- fluorinated beta-Ga<sub>2</sub>O<sub>3</sub>(010), 11.6 F/nm², ligand transfer F* + GeCl4 → Cl* + GeFCl3, which hands Cl to a top Ga atom (originally bonded to 3 F and 2 O), 1.37 nm² surface cell: r2SCAN+rVV10 (remark: the ligand ends on another atom; the surface is metastable, as it has a lower form) reaction ZPE change, ΔZPE_rxn (separated products minus separated reactants) 0.00 eV
- H-covered AlN(000-1), reaction H* + H* → H2(g) (recombinative desorption) at two neighbouring top atoms (N-H and N-H), H on three top atoms in four, 1.00 nm² cell: r2SCAN+rVV10 ZPE(separated products) − ZPE(initial state) -0.36 eV
- Si(100)-(2×1), with one H on each dimer atom, etch step F2(g) → F (on a further Si and a further Si) + F (on its neighbour Si), with the surface's Si-Si parted (the first reaction of F2 near the Si-Si back bond of (*Si)2(*SiH)SiF), 1.18 nm² cell: r2SCAN+rVV10 ΔZPE of reaction (separated reactants → product) 0.05 eV
- otherwise clean silicon(001)-2×1 with one antimony atom in the nearest like top site not bonded to the site, reaction Cl* + H* → HCl(g) (recombinative desorption) at the two atoms of one dimer (Si-Cl and Si-H), 2.36 nm² surface cell: r2SCAN+rVV10 ZPE(separated products) − ZPE(initial state) -0.08 eV
- chlorine-passivated silicon (001) surface with 2×1 periodicity, reaction SiH4(g) + Cl* → H* + SiH3Cl(g) (exchange with a surface group; the two bonds swap partners) at a surface Ge atom next to Ge, 2.36 nm² surface cell: r2SCAN+rVV10 (remark: other bonds change too) difference in zero-point energy between the separated products and the separated reactants (products minus reactants) 0.03 eV
- H-passivated Si(110), reaction Cl(g) + H* → HCl(g) (abstraction by a radical) at a surface Si atom, 1.25 nm² surface cell: r2SCAN+rVV10 difference in zero-point energy between the separated products and the separated reactants (products minus reactants) -0.03 eV
- otherwise clean Si0.75Ge0.25(001)-2×1, strained to the lattice of Si (−1.0%), reaction Cl* + H* → HCl(g) (recombinative desorption) at the two atoms of one dimer (Si-Cl and Si-H), 2.36 nm² cell: r2SCAN+rVV10 (remark: one random arrangement of the alloy) ZPE(separated products) − ZPE(initial state) -0.08 eV
- hydroxylated α-cristobalite SiO<sub>2</sub>(101) with 4.9 single silanols per nm², reaction O-Hf(NEt2)3* + H → O-Hf(NEt2)2(NEtCHMe)* + H2 (hydrogen abstraction by a radical; following O-H* + Hf(NEt2)4 → O-Hf(NEt2)3* + HNEt2; the grafted Hf is bonded to one O and one OH of the surface), 1.63 nm² surface cell: r2SCAN+rVV10 difference in zero-point energy between the separated products and the separated reactants (products minus reactants) -0.08 eV